According to vdW-DF-cx, Ga8As5Sb3 (space group Cm) has a mean atomic volume of 25.7 Å³ per atom. According to r2SCAN+D4, In2PAs (space group P3m1) (remark: without LO-TO splitting) has a top zone-centre optical mode of 309 cm⁻¹.